DFT results

| Compound | Symmetry | Case | Method | Relative volume variation [%] |
|---|---|---|---|---|
| Co₃Ni | P-6m2 | at 8 GPa | PBEsol | -3.007 |